Computed values

| formula | space group | system | theory | remark | result |
|---|---|---|---|---|---|
| MnPdGe(10-10) surface | No. 189 | 10.0 Å slab | PBE | - | work function Φ 4.5 eV |
| TaWS$_{4}$ | - | Nb$_{Ta}$ center in a sheet, 1 of 6 replaced | PBEsol | - | ΔE$_{sub}$ 0.0 eV |
| In$_{2}$Si$_{2}$O$_{7}$(110) surface | No. 12 | 15.6 Å slab | PBE+D3(BJ) | - | CBM depth below vacuum 5.1 eV |
| Na2PS3 | C2/m | (110) surface, 5.6 Å film | PBE | - | ionization potential 5.0 eV |
| MgLaAuAl | F-43m | (110) surface, 7.6 Å film | revPBE | - | calculated band gap E$_{g}$ 0.0 eV |
| VCrB$_{4}$ | No. 71 | - | LDA | doubtful: it includes the strain energy of another functional's geometry | enthalpy of formation -0.6 eV/atom |
| MgAgSb | I-4m2 | under +1.2% of biaxial strain in the (001) plane | LDA | - | DOS near E$_{F}$ (about ±0.4 eV) 0.157 states/eV per atom |
| MoZrS$_{4}$ | No. 187 | - | PBE+D3(BJ) | - | DOS near E$_{F}$ (about ±0.4 eV) 0.188 states/eV per atom |
| Pt3TeSe5 | P3m1 | - | rev-vdW-DF2 | - | enthalpy of formation -0.4 eV/atom |
| alpha-WB | I41/amd | Ta substituting for W, 25% Ta | LDA | - | DOS near E$_{F}$ (about ±0.4 eV) 0.292 states/eV per atom |
| MnFeTi2O6 | R3 | - | PBEsol | not the ground state | DOS near E$_{F}$ (about ±0.4 eV) 0.456 states/eV per atom; spin polarization ratio near the Fermi energy -57.57 %; max. atomic spin moment m$_{s}$ 3.799 μB |
| SrCu$_{2}$Sb$_{2}$(100) surface | No. 129 | 6.8 Å slab | PET-OMAD-S (machine-learned potential) | - | surface energy 0.6 J/m² |